Simulation summary

HSE06 ΔSCF on r²SCAN geometries predicts that Ag on Zn's site next to In on Zn's site in wurtzite ZnO in P63mc (charge 0, atom: O with 2 Zn at 1.94 Å, 1 In at 2.03 Å and 1 Ag at 2.37 Å, 2.0 Å from the defect) (remark: such values missed their lab check) has an O 1s binding energy shift with respect to the pristine bulk of -0.17 eV.
RPBE//rev-vdW-DF2 gives the surface step MoF6* + H* → MoF5* + HF* on the Si-terminated Mo3Si(110) surface carrying 14.8 preadsorbed H per nm² (A = 1.35 nm²) (remark: the layer rearranges into a higher form than its reference, and a lower one may exist) a transition-state energy relative to the separately adsorbed reactants of 2.09 eV and a transition-state destabilisation relative to the clean surface, both energies referenced to the gas (positive = less stable) of 0.47 eV.
r²SCAN+rVV10 predicts that a surface O atom (bonded to Si, and to Al of the adsorbate; 0.7 Å below the adsorbate-free surface's top heavy atom; one of 2 alike) beside the adsorbed product of the step O-H* + (O)2AlMe* → (O)3Al* + CH4 (earlier: AlMe3 monomer binds at O-H and loses Me as CH4, then the grafted group loses Me as CH4 to another O-H) on amorphous SiO2 with 4.1 OH per nm² (coverage 0.69 per nm²) (remark: one small patch, and a learned potential made the glass; the surface is metastable, as it has a lower form; the product may have lower forms) has an interatomic distance between bonded O and Si atoms of 1.64 angstrom and a d(O–Al_ads) of 1.73 angstrom.
PBEsol on r²SCAN geometries predicts that an Au_i center in W2C in P-31m, trigonal (remark: not checked against measurements) has an Au defect formation energy (reference: elemental bulk Au) of 5.92 eV.
HSE06 gives oxygen vacancy near the a-HfO2/a-In2O3 interface (at a depth of 2.0 Å in amorphous HfO2 from interface 1, with 3 Hf and 1 In nearest neighbors, EF = E_VBM of a-In2O3, relative to molecular O2) (remark: one site in one model; a lower state of another sort isn't counted; not converged with the cell's size; a lower structure may be missing; not checked against measurements) an E_f (q = +2) of -1.85 eV.
r²SCAN molecular dynamics predicts that the recoil ejection of AlCl from the surface of (111) surface of aluminum, initially bare, with 14.5 chlorine atoms added per square nanometer (kick along the outward normal to the group fragment of 1 Al and 1 Cl as a whole with ligands that it shared with its neighbours, which has 8 Al-Al and 1 Cl-Al bonds to the surface and whose Al lies 5.68 Å below the highest atom, 0.83 nm² cell at 0 K, one trajectory after a recoil of 11.31 eV, the departing fragment being the kicked atoms with any ligands that hung on them, less any that have broken away) has a sphere-projected magnetic moment of the leaving fragment at 377.68 fs of 0.00 μB, a sphere-projected magnetic moment of the leaving fragment at 420.14 fs of 0.00 μB and a sphere-projected magnetic moment of the leaving fragment at 470.41 fs of 0.00 μB.
PBEsol on r²SCAN geometries predicts that Zn on Ti's site in Ti2AlN in P63/mmc (remark: not checked against measurements) has a heat of solution of zinc (references: bulk Zn and bulk Ti) of 3.02 eV.
LAK on r²SCAN geometries predicts that a Ga atom (bonded to 4 O; 3.03 Å from the defect) at an O vacancy (charge +2; the missing O was bonded to 3 Ga; nearest metals Ga at 2.4 Å, Ga at 2.7 Å, Ga at 2.8 Å, Ga at 3.0 Å and Ga at 3.0 Å) in amorphous Ga2O3 (remark: such values missed their lab check; a learned potential made the glass) has a quadrupole interaction constant C_Q of the ⁷¹Ga nucleus of 24.8 MHz.
LAK on r²SCAN geometries gives Y-doped GaSb (F-43m, 5.5×10²⁰ cm⁻³, 3.12% of Ga sites substituted) (neutral dopant array, unrelaxed cell (undoped r2SCAN+rVV10 lattice), site symmetry 3m, SOC off) (remark: not checked against measurements; another form is close in energy, and other methods may prefer it) an energy shift of the top of the valence band on doping, with the cores of the host atoms lined up of 0.088 eV, a fraction of spectral weight preserved at the valence band edge of 88 %, a fraction of the valence band edge state on yttrium of 1.9 %, an EC(doped) − EC(undoped) with the host cores aligned of 0.042 eV, an unfolded weight at the conduction band edge Ec of 83 % and an Y contribution to the conduction band minimum of 0.5 %.
HSE06 on r²SCAN geometries gives an H atom (neighbours In at 1.80 Å (which has 4 O), In at 2.04 Å (5 O); nearest O at 2.54 and 2.55 Å) at interstitial H (charge -1; as H on metal; nearest metals In at 1.8 Å, In at 2.0 Å, Ga at 2.9 Å, In at 3.1 Å and In at 3.3 Å) in amorphous indium gallium oxide with an atomic In:Ga ratio of 3:1 (remark: such values missed their lab check, which had only other elements; a learned potential made the glass; usually not the lowest form at this charge) a C_Q(²H) of 0.045 MHz and an EFG tensor asymmetry of 0.55.
harmonic transition-state theory on optB88-vdW//rev-vdW-DF2 gives the elementary step SiH3CH3* → SiH2CH3* + H* on the Si termination of TaSi2(10-12) at 7.9 nm⁻² Br precoverage (A = 1.53 nm²) (remark: the same calculation in rev-vdW-DF2 missed its lab check on clean surfaces' barriers; the layer has a lower arrangement that the search missed; the surface itself rearranges; the layer rearranges into a higher form than its reference, and a lower one may exist; may include a further rebuilding of the surface; only an estimate, as no saddle converged) a log₁₀ of the reaction probability per gas-surface collision at 300 °C, without blocking by the layer of -11.5.
r²SCAN+rVV10 gives the reaction Zn-O + HCl → Zn-Cl + H-O of one molecule with one Zn-O bond in amorphous InGaZnO4 (at one 1.97 Å bond picked for a low product, with the attacked Zn bonded to 4 O, and the leaving O to 2 Zn and 2 In at angles of 84°, 113° and 166° to the bond, in the product) (remark: a learned potential made the glass; other bonds change too; the molecule falls apart with no barrier; the attacked bond doesn't fully break) an attacked-Zn Bader charge of 1.30 e, a Bader charge q(O) of the leaving atom of -1.31 e, a q_Bader(Cl of the molecule) of -0.70 e and an atoms-in-molecules (AIM) net charge of the transferred hydrogen of 0.63 e.
RPBE//rev-vdW-DF2 predicts that CHCHCCHCHCHCCO on Rh(100) (remark: the same calculation in rev-vdW-DF2 missed its lab check) has a formation energy referenced to gas-phase CH4, H2O and H2 of 10.17 eV.
rev-vdW-DF2 gives the band of the bend of OH bonded to two Hf (the 2nd highest in wavenumber of 3 such; 4 modes per cell) on hydroxylated (001)-oriented monoclinic HfO2 surface with 7.6 × 10¹⁴ bridging OH/cm² (simulation cell of 1.1 nm²) (remark: such values missed their lab check in r2SCAN+rVV10) an intensity-weighted band centre (harmonic) of 696 cm-1.
rev-vdW-DF2 predicts that tin cluster (n = 5) on a bare GaAs(110) substrate (lowest total energy among the structures sampled, no cluster-surface reaction) (remark: the same calculation in r2SCAN+rVV10 missed its lab check; the program warned about an electronic state; the flat form isn't level) has an average binding energy per atom of the supported cluster, free-atom reference (positive = bound) of 3.08 eV.
PBEsol on HSE06 geometries predicts that Ni on Ti's site in tetragonal SrTiO3 in I4/mcm (charge -1, spin 1/2, about C1 symmetry, nucleus: Ti with 6 O at 1.89 to 2.04 Å, 3.89 Å from the atom with the most spin) (remark: some of the distortion may be the host's own) has a N↑ − N↓ in the atom's Voronoi cell of 0.002 electrons.